When a Zn-on-Ge substitution (ZnGe) in argutite (germanium(IV) oxide) (charge -1, spin 1/2, about D2h symmetry, nucleus: Ge with 6 O at 1.84 to 1.93 Å, 2.87 Å from the atom with the most spin, mean of 2 alike) is calculated with DD-PBE0 on HSE06 geometries (remark: the isotropic part lacks core polarization), the isotropic ⁷³Ge hyperfine coupling a is 12.6 MHz and the axial ⁷³Ge hyperfine coupling b (A∥ = a + 2b) is -0.14 MHz.

When a C atom (in C4H10Ga; bonded to 2 H, C and Ga; one of 2 alike) of the adsorbed product of the step O-H* + GaEt3 → O-GaEt2* + C2H6 on hydroxylated SnO2(110) surface of rutile carrying 4.7 terminal plus 4.7 bridging OH per nm² (0.78 nm⁻² coverage) is calculated with r2SCAN ΔSCF on r2SCAN+rVV10 geometries (remark: its lab check passed, but had no case like this; the product may have lower forms), the core-level C 1s binding energy (from the vacuum level of the adsorbate-free surface, calibrated to one measured line) is 288.65 eV.

We ran DD-PBE0 on HSE06 geometries on B on Ga's site next to interstitial Ga in wurtzite GaN in P63mc (charge 0, spin 1/2, about Cs symmetry, nucleus: N with 4 Ga at 1.92 to 1.96 Å, 3.92 Å from the atom with the most spin, mean of 2 alike) and found that its isotropic ¹⁴N hyperfine coupling a is 10.5 MHz, its axial ¹⁴N hyperfine coupling b (A∥ = a + 2b) is 1.77 MHz, its quadrupole coupling eQVzz/h of ¹⁴N is -0.55 MHz and its net spin on the atom (in its Voronoi cell) is 0.035 electrons.

When perovskite SrZrO3 with 1 Zr vacancy and 2 O vacancies in 8 formula units (lowest arrangement found, stress-free, space group P1) is calculated with r2SCAN+rVV10 (remark: not checked against measurements; the perovskite cell is partly reconstructed), the effective coordination number of Zr is 5.4, the largest displacement of Zr from its ideal site is 0.96 Å and the largest displacement of O from its ideal site is 2.07 Å.

When the V_C–F complex in hafnium(IV) carbide in Fm-3m, No. 225 (F coordinated by 6 Hf) is calculated with r2SCAN (remark: not checked against measurements), the binding energy of interstitial F to the vacancy (positive if they attract, without zero-point energy) is 4.98 eV and the binding energy of interstitial F to the vacancy (positive if they attract, with zero-point energy) is 4.98 eV.

We ran BEEF-vdW on rescaled rev-vdW-DF2 geometries on substitutional Ru at the Si site 5.4 Å below the Sc-terminated ScSi(010) surface (in the c < a < b setting) (remark: the same calculation in rev-vdW-DF2 missed its lab check on pure metals; run without spin, though it may be magnetic) and found that its substitution energy (Ru taken from solid Ru, Si returned to solid Si) is 1.29 eV.

When the ligand transfer F* + AlH(CH3)2 → H* + AlF(CH3)2, which hands H to a top In atom (originally bonded to 6 F) on (01-12) InF3 surface (1.17 nm^2 surface supercell) is calculated with RPBE//r2SCAN+rVV10 (remark: not checked against measurements), the adsorption energy before reaction (negative if bound) is -1.72 eV, the reaction energy (from the separated reactants to the separated products) is -0.95 eV, the reaction energy (from the separated reactants to the adsorbed products, before desorption) is -1.63 eV and the desorption energy of the gaseous product is 0.68 eV.

When an O atom (of a hydroxyl; neighbours Ga at 2.00 Å (which has 5 O), Ga at 2.14 Å (5 O), Zn at 2.15 Å (4 O); H at 0.976 Å; 0.98 Å from the defect) at interstitial H (charge -1; as a hydroxyl; nearest metals Ga at 2.5 Å, Zn at 2.6 Å, Ga at 2.7 Å, Zn at 2.7 Å and Zn at 2.9 Å) in amorphous Ga-Zn oxide (Ga:Zn = 2:1) is calculated with r2SCAN ΔSCF (remark: a learned potential made the glass; metals trap two of the electrons; includes a lasting rearrangement of the glass; without the cell's charged background, about 0.2 eV higher per unit of positive charge), the core-level O 1s binding-energy shift (relative to its element's mean in the defect-free film) is 0.48 eV.

We ran transition-state theory on ωB97M-V//r2SCAN+rVV10 on the reaction O-Sb(OEt)2* + H2O → O-Sb(OH)(OEt)* + EtOH (co-reactant's ligand exchange; following O-H* + Sb(OEt)3 → O-Sb(OEt)2* + EtOH; the grafted Sb is bonded to one O of the surface) on α-cristobalite SiO2(101) with 4.9 single Si-OH groups per nm² (periodic surface cell, 1.63 nm²) (remark: r2SCAN+rVV10 missed its lab check on barriers; the products lie above the transition state) and found that its log10 of the rate constant of crossing the barrier in s⁻¹ (from the adsorbed state, 300 °C) is 4.6 and its log10 of the rate constant of crossing the barrier in s⁻¹ (from the adsorbed state, 400 °C) is 5.8.

We ran r2SCAN on a free-standing (010) slab, 0.37 nm thick, of dinickel silicide in Pnma, No. 62 (2-layer slab) (remark: not checked against measurements) and found that its excess energy over the bulk crystal (0 K) is 0.768 eV/atom and its excess energy per nominal surface area (0 K) is 2.14 J/m².

We ran RPBE on a regular Si-O bond near the interface of SiO2 on Si0.5Ge0.5(001) strained to Si (0.6 Å into the Si0.5Ge0.5 from interface 1, total charge 0, reaction: Si-O + H2O → Si-OH + H-O) (remark: one path at one site in one model; not checked against measurements) and found that its forward barrier is 1.50 eV, its reverse barrier is 0.49 eV and its reaction energy (final less initial state) is 1.02 eV.

When a Ga atom (bonded to 5 O; 3.83 Å from the defect) at an O vacancy holding one H (charge -1; as H on metal; the missing O was bonded to 2 In and 2 Zn; nearest metals In at 2.0 Å, Zn at 2.0 Å, In at 2.1 Å, Zn at 2.3 Å and Ga at 3.4 Å) in amorphous 2:1:2 indium-gallium-zinc oxide is calculated with HSE06 on r2SCAN geometries (remark: such values missed their lab check; a learned potential made the glass; it may ionize in a larger cell; metals trap two of the electrons, and in HSE06 such forms are almost never as stable as charge +1; the sign means little, as η is near 1), the quadrupole coupling C_Q of ⁷¹Ga is -16.4 MHz.

When an O atom (bonded to 3 Ga; 3.19 Å from the defect) (the lower in shift of 2 such) at interstitial H (charge -1; as a hydroxyl; nearest metals Ga at 2.4 Å, Ga at 2.5 Å, Ga at 2.6 Å, Ga at 2.6 Å and Ga at 2.9 Å) in non-crystalline Ga2O3 is calculated with r2SCAN (remark: not checked against measurements; a learned potential made the glass; metals trap two of the electrons; includes a lasting rearrangement of the glass; without the cell's charged background, about 0.2 eV higher per unit of positive charge; with the core hole its sign may differ), the initial-state O 1s binding-energy shift (relative to its element's mean in the defect-free film) is -0.55 eV and the initial-state O 1s binding-energy shift (relative to the same atom without the defect) is -0.92 eV.

We ran r2SCAN + Landauer transport on the F impurity in a Σ5(001) twist boundary of FCC Ir (substitutional solute on the Ir site, 2.71 atoms nm⁻²) (remark: this method missed its lab check on pure metals' clean boundaries; the solute changed the boundary's structure; may not be converged) and found that its specific resistance added to the clean boundary's is 0.152 fΩ m², its specific resistance is 0.756 fΩ m², its mean electron reflection probability is 60.5 % and its Landauer conductance per area is 0.8001 ×10¹⁵ S/m².

We ran r2SCAN+rVV10 on the reaction B-N + HBr → B-Br + H-N of one molecule with one B-N bond in amorphous SiBCN network in which 8% of the atoms are hydrogen (simulation cell Si28B24N54C8H10) (at one 1.47 Å bond picked for a low product, with the attacked B bonded to 3 N, and the leaving N to 3 B at angles of 96° and 118° to the bond, at the transition state) (remark: the glass is a bond-switching model; the attacked bond doesn't fully break) and found that its imaginary wavenumber with the rest of the glass held still is 1273 cm-1, its distance from the attacked B to the leaving N is 1.54 Å, its distance from the attacked B to the molecule's Br is 2.44 Å, its distance from the molecule's Br to the transferred H is 1.73 Å and its distance from the leaving N to the transferred H is 1.48 Å.

When the N–Si complex (NO–SiY) in C-type yttrium sesquioxide (most stable configuration of each charge state) is calculated with r2SCAN (remark: not checked against measurements), the relaxation volume (charge -2, Fermi level at the valence band top) is 2.5 Å³, the relaxation volume (charge -2, Fermi level at the conduction band bottom) is -6.2 Å³, the slope of the formation energy with tensile biaxial strain in the (001) plane (charge -2, Fermi level at the valence band top, minimum over orientations) is -34 meV/%, the slope of the formation energy with tensile biaxial strain in the (001) plane (charge -2, Fermi level at the valence band top, maximum over orientations) is -9 meV/%, the slope of the formation energy with tensile strain under uniaxial stress along [110] (charge -2, Fermi level at the valence band top, minimum over orientations) is -76 meV/% and the slope of the formation energy with tensile strain under uniaxial stress along [110] (charge -2, Fermi level at the valence band top, maximum over orientations) is 59 meV/%.

We ran HSE06 on r2SCAN geometries on an O atom (bonded to 2 In and 2 Zn; 3.44 Å from the defect) at an O vacancy with one H 3.5 Å away (charge -1; as H on metal; the missing O was bonded to 1 In and 2 Ga; the metals nearest to the vacant site are In at 1.5 Å, Ga at 1.7 Å, In at 2.6 Å, Ga at 2.9 Å and Ga at 3.2 Å) in amorphous In-Ga-Zn oxide (In:Ga:Zn = 1:2:1) (remark: such values missed their lab check; a learned potential made the glass; metals trap two of the electrons, and in HSE06 such forms are almost never as stable as charge +1) and found that its quadrupole coupling C_Q of ¹⁷O is -2.21 MHz.

When the reaction CO* → C* + O* on Si-terminated NbSi2(10-12) precovered with 11.7 O per nm² (cell cross-section 1.53 nm^2) is calculated with r2SCAN+rVV10//rev-vdW-DF2 (remark: the same calculation in rev-vdW-DF2 missed its lab check on clean surfaces' barriers; the surface itself rearranges; the layer rearranges into a higher form than its reference, and a lower one may exist; the layer has a lower arrangement that the search missed; may include a further rebuilding of the surface), the activation barrier from the adsorbed reactant is 0.16 eV.

When the Y–F complex (Y_Hf–F_i) in monoclinic hafnium(IV) oxide (charge -2, atom: F with 2 Hf at 2.18 to 2.26 Å, 7 O at 2.32 to 2.78 Å and 1 Y at 2.43 Å, part of the defect) is calculated with PBEsol ΔSCF on r2SCAN geometries (remark: such values missed their lab check, which had only other elements), the core-level F 1s binding-energy shift (relative to F on O's site at charge +1) is -2.15 eV.

We ran LAK on r2SCAN geometries on a Zn atom (with a share of the trapped electrons; neighbours O at 1.92 and 2.05 Å; nearest metal Zn at 2.41 Å; 1.84 Å from the defect) at an O vacancy holding one H (charge -1; as H on metal; the missing O was bonded to 4 Zn; nearest metals Zn at 1.6 Å, Zn at 1.8 Å, Zn at 1.8 Å, Zn at 2.5 Å and Zn at 3.4 Å) in a-GaZnO (Ga:Zn = 1:5) (remark: such values missed their lab check; a learned potential made the glass; metals trap two of the electrons, and in HSE06 such forms are almost never as stable as charge +1) and found that its quadrupole coupling C_Q of ⁶⁷Zn is 40.5 MHz and its field-gradient asymmetry η is 0.61.

We ran harmonic transition-state theory on rev-vdW-DF2 on the surface reaction SiH2Cl2* → SiH2Cl* + Cl* on the silicon-terminated (111) face of C54-phase TiSi2 at an initial CH3CH(CH3)O coverage of 4.4 per nm² (cell cross-section 1.36 nm^2) (remark: this method missed its lab check on clean surfaces' barriers; the surface itself rearranges; the layer rearranges into a lower form than its reference; an adsorbed state may be short-lived; the layer has a lower arrangement that the search missed; counts from the reactant's rearranged layer; the top may be too high, as its layer is in a higher form than the reactant's; the search may have missed a lower arrangement of the layer; getting through the layer probably has a higher barrier) and found that its log10 of the forward rate constant in s⁻¹ (200 °C) is -2.3, its log10 of the forward rate constant in s⁻¹ (300 °C) is -0.1 and its log10 of the forward rate constant in s⁻¹ (400 °C) is 1.4.

When H interstitial near the amorphous La2O3/amorphous HfO2 interface (within amorphous HfO2, 5.2 Å off interface 1, attached to 1 O in charge state q = +1, to 3 Hf in charge state q = -1) is calculated with HISS (remark: one site in one model; the H stays a proton, with its electrons on the stack's own atoms; the same calculation in HSE06 missed its lab check), the effective correlation energy U (charge 0) is -3.81 eV.

We ran optB88-vdW//rev-vdW-DF2 on Si2H6 adsorbed on Si-terminated MnP-type RhSi(011) (axes b < a < c) precovered with 4.4 PF3 per nm² (cell cross-section 1.58 nm^2) (remark: the same calculation in rev-vdW-DF2 missed its lab check on clean surfaces; an adsorbed state may be short-lived) and found that its adsorption energy (negative if bound) is -0.48 eV.

When interstitial Pt (Pt_i) in N3Ta4 in I4/mmm, No. 139 (ordered-vacancy NaCl-type structure) is calculated with r2SCAN (remark: not checked against measurements; the ideal crystal is unstable in this method), the solution energy (against bulk Pt) is 4.64 eV.

When the Σ5 (210)[001] symmetric tilt grain boundary in CsCl-type NiAl (pulled along its normal at 0 K with the lateral lattice held, 88-site bicrystal 5.7 Å across at its narrowest with boundaries 14 Å apart, 450 eV cutoff, strain counted from the clean bicrystal's length, tension positive) is calculated with r2SCAN, the normal stress (at 0% strain) is 0.1 GPa, the normal stress (at 3% strain) is 7.4 GPa, the normal stress (at 6% strain) is 12.3 GPa, the normal stress (at 9% strain) is 16.0 GPa, the normal stress (at 12% strain) is 18.4 GPa and the normal stress (at 12.75% strain) is 18.8 GPa.

We ran DD-PBE0 on HSE06 geometries on the Al–Y complex (AlSi–YZr) in zircon-type ZrSiO4 (charge -1, spin 1/2, about Cs symmetry, nucleus: Y with 8 O at 2.18 to 2.41 Å, part of the defect, 2.3 Å from the atom with the most spin) and found that its net spin on the atom (in its Voronoi cell) is -0.004 electrons.

We ran rev-vdW-DF2 on the surface reaction Al(CH3)ClF_ads → AlClF_ads + CH3_ads at the Al/Ru-terminated (110) surface of RuAl (remark: this method puts whole depositions too far uphill) and found that its reaction energy (each species adsorbed separately) is -0.07 eV.

When GaN (wurtzite), Be content 8.33% and Hf content 8.33% of cation sites (zero stress, one Ga40Be4Hf4N48 special quasirandom structure (SQS), single-domain) is calculated with LDA (remark: not checked against measurements), the elastic constant C11 is 338 GPa, the elastic constant C12 is 136 GPa, the elastic constant C13 is 112 GPa, the elastic constant C33 is 354 GPa and the elastic constant C44 is 87 GPa.

We ran r2SCAN on B on Si's site next to interstitial Cr in diamond cubic Si in Fd-3m (charge +1, Cs but nearly C3v symmetry, local vibrational mode: the 2nd highest of 2) (remark: a nearby empty level may soften the modes too much) and found that its harmonic wavenumber is 528 cm-1, its harmonic wavenumber (64-site cell, one k-point) is 533 cm-1 and its harmonic wavenumber (¹⁰B in place of ¹¹B at the defect's B) is 544 cm-1.

When the Be–Be complex (BeC–BeC) in cubic diamond (carbon) (most stable configuration of each charge state) is calculated with HSE06, the change in formation energy at a hydrostatic volume change of -1.5% (charge 0) is 256 meV, the change in formation energy at a hydrostatic volume change of +1.5% (charge 0) is -261 meV, the change in formation energy at -2% biaxial strain in the (001) plane in the most favourable orientation (charge 0) is 529 meV, the change in formation energy at +2% biaxial strain in the (001) plane in the most favourable orientation (charge 0) is -682 meV, the change in formation energy at -1% strain under uniaxial stress along [110] in the most favourable orientation (charge 0) is 56 meV and the change in formation energy at +1% strain under uniaxial stress along [110] in the most favourable orientation (charge 0) is -236 meV.

When ZnEt2 adsorbed on chlorinated α-Al2O3(0001), with 5.1 terminal Cl and 5.1 bridging OH per nm² (molecularly adsorbed at 0.73 per nm²) is calculated with r2SCAN+rVV10, the deformation energy of the surface is 0.00 eV, the deformation energy of the adsorbate is 0.00 eV, the interaction energy of the deformed adsorbate and surface is -0.34 eV and the nonlocal dispersion term of the adsorption energy is -0.25 eV.

When Cu6Sn5 in C2/c, No. 15 (η′-phase structure, axes b < c < a, β = 98°, in shear on (110) along [-110], other stresses relaxed) is calculated with PBEsol (remark: not checked against measurements; earlier instabilities weren't tested), the engineering shear strain at the peak stress is 19.2 %.